| Crystal | Space group | System | Functional | Remark | Result |
|---|---|---|---|---|---|
| yttrium bismuth telluride (Y₈Bi₇Te₉) | Pmm2 | - | r2SCAN+rVV10 | - | net magnetic moment 0.00 μB per atom |
| zirconium tungsten nitride (Zr₁₅WN₁₆) | P3̄m1 | - | r2SCAN meta-GGA | - | shear modulus 164 GPa; Young's modulus 407 GPa |
| TlPSeS₂ | Immm | - | r2SCAN+rVV10 | - | formation energy -0.36 eV per atom |
| lead platinum sulfide (Pb₁₅PtS₃₂) | I4 | (112) slab | r2SCAN meta-GGA | may be polar | surface energy 0.32 J/m² |